DFT results

monoclinic As$_{2}$Se$_{3}$ in P2$_{1}$/c, #14, Ir$_{As}$, Wyckoff position 4e, coordinated by 3 Se at 2.43 Å on average / HSE / nearest-neighbour distance d$_{NN}$ of Ir (neighbour: Se), charge +2: 2.43 angstrom / off-center distance of the Ir dopant, charge state +2: 0.91 angstrom / nearest-neighbour distance d$_{NN}$ of Ir (neighbour: Se), charge +1: 2.40 angstrom / off-center distance of the Ir dopant, charge state +1: 0.81 angstrom / nearest-neighbour distance d$_{NN}$ of Ir (neighbour: Se), charge 0: 2.43 angstrom / off-center distance of the Ir dopant, charge state 0: 0.72 angstrom